Simulation summary

NaBaLaCl6 in P3, cell parameters taken from NaBaLaBr6 by PBEsol (remark: without LO-TO splitting) => highest Γ-point phonon frequency 193 cm^-1
SnPt2S2Te2Se2 in Cm by r²SCAN+D3(BJ) => cell volume per atom 24 Å3/atom